crystal  space group  method  result
C1 Ga1 Mn1 Ta1  P6$_{3}$mc  DFT (r2SCAN)  imaginary dielectric function ε$_{2}$ (interband only) at 3 eV 16; imaginary dielectric function ε$_{2}$ (interband only) at 5 eV 14
Au1 Ge4 Na3  Pmmn  DFT (r2SCAN)  imaginary dielectric function ε$_{2}$ (interband only) at 0.5 eV 20; imaginary dielectric function ε$_{2}$ (interband only) at 0.75 eV 19; imaginary dielectric function ε$_{2}$ (interband only) at 1 eV 20; imaginary dielectric function ε$_{2}$ (interband only) at 1.25 eV 15; imaginary dielectric function ε$_{2}$ (interband only) at 1.5 eV 15; imaginary dielectric function ε$_{2}$ (interband only) at 2 eV 11
Mg7 Zr2  P$\bar{3}$1m  DFT (r2SCAN)  imaginary dielectric function ε$_{2}$ (interband only) at 0.5 eV 90; imaginary dielectric function ε$_{2}$ (interband only) at 0.75 eV 58; imaginary dielectric function ε$_{2}$ (interband only) at 1 eV 43; imaginary dielectric function ε$_{2}$ (interband only) at 1.25 eV 43; imaginary dielectric function ε$_{2}$ (interband only) at 1.5 eV 42; imaginary dielectric function ε$_{2}$ (interband only) at 2 eV 27
Al12 Pd1 Zn3  P4/mmm  DFT (r2SCAN)  imaginary dielectric function ε$_{2}$ (interband only) at 3 eV 10; imaginary dielectric function ε$_{2}$ (interband only) at 5 eV 2.6